DFT results

We ran DFT-r2SCAN on the (10-17) surface of SrCu2Si in R-3m and found that its work function φ is 3.30 eV.
When the (10-12) face of BaHgSn in P6_3/mmc is calculated with DFT-r2SCAN, the work function φ is 3.26 eV.
We ran r2SCAN+rVV10 on the (110) surface of rutile NbO2 in P42/mnm and found that its work function φ is 4.03 eV.
When the (10-17) face of Al3Li in R-3m is calculated with DFT-r2SCAN, the work function φ is 3.68 eV.
We ran DFT-r2SCAN on the (011) face of NbTi in Cmmm and found that its work function φ is 3.43 eV.
When the (021) surface of Cu4Se5S in Pmmn is calculated with DFT-r2SCAN, the work function φ is 5.28 eV.
We ran DFT-r2SCAN on the (120) surface of Ti5Si4 in Pnma and found that its work function φ is 4.01 eV.
We ran DFT-r2SCAN on the (100) face of N5Zr6 in I4/mmm and found that its work function φ is 2.57 eV.
We ran DFT-r2SCAN on the (310) face of C4OTi5 in I4/m and found that its work function φ is 3.61 eV.
We ran DFT-r2SCAN on the (131) face of AgLaPd4 in Cmmm and found that its work function φ is 4.15 eV.
When the (311) face of TcTi2V in Fm-3m is calculated with DFT-r2SCAN, the work function φ is 3.54 eV.
When the (10-14) face of La2NiP2 in P6_3/mmc (spin-paired calculation) is calculated with DFT-r2SCAN, the work function φ is 3.10 eV.
We ran DFT-r2SCAN on the (112) face of GeMoTc2 in P4_2/mmc and found that its work function φ is 4.38 eV.
We ran DFT-r2SCAN on the (10-12) face of BBeMgN in P6_3/mmc and found that its work function φ is 3.25 eV.
We ran DFT-r2SCAN on the (211) face of Heusler AlNbNi2 (spin-paired calculation) and found that its work function φ is 4.12 eV.
We ran DFT-r2SCAN on the (010) surface of SrLaRu2O6 in Pmn21 and found that its work function φ is 4.32 eV.
When the (100) face of Sb2SrZn2 in P4/nmm is calculated with r2SCAN+rVV10, the work function φ is 4.01 eV.
When the (11-20) face of AlGa2Pt2 in P3m1 is calculated with DFT-r2SCAN, the work function φ is 4.89 eV.
We ran DFT-r2SCAN on the (110) face of platinum(II) oxide in P4_2/mmc and found that its work function φ is 6.19 eV.
We ran DFT-PBEsol on the (201) surface of Ti2NbN4 in Cmmm and found that its work function φ is 4.07 eV.
When the (01-12) face of CTc4 in R-3m is calculated with DFT-r2SCAN, the work function φ is 4.55 eV.
When the (11-21) face of Mo5Ru in P-3m1 is calculated with r2SCAN+rVV10, the work function φ is 4.25 eV.
When the (110) surface of Fe5CoB2 in Amm2 is calculated with DFT-r2SCAN, the work function φ is 4.97 eV.
We ran DFT-r2SCAN on the (21-30) face of Hf3Se4 in P6_3/m and found that its work function φ is 4.31 eV.
We ran DFT-r2SCAN on the (111) face of In9O8 in Fm-3m and found that its work function φ is 4.00 eV.
We ran DFT-r2SCAN on the (211) face of thorium dodecaboride in Fm-3m and found that its work function φ is 4.45 eV.
When the (103) surface of Re2OsAl2 in I4/mmm is calculated with DFT-r2SCAN, the work function φ is 4.70 eV.
When the (001) face of CsSc2Te4 in P2/m is calculated with DFT-r2SCAN, the work function φ is 2.49 eV.
When the (111) face of IrSi2 in Fm-3m is calculated with DFT-r2SCAN, the work function φ is 5.09 eV.
We ran r2SCAN+rVV10 on the (001) face of AsKTi in P4/nmm and found that its work function φ is 2.01 eV.
When the (10-1) face of Ba2BiO6Pb in C2/m is calculated with DFT-r2SCAN, the work function φ is 3.93 eV.
We ran DFT-r2SCAN on the (102) face of AlB2Fe5 in I4/mcm and found that its work function φ is 4.53 eV.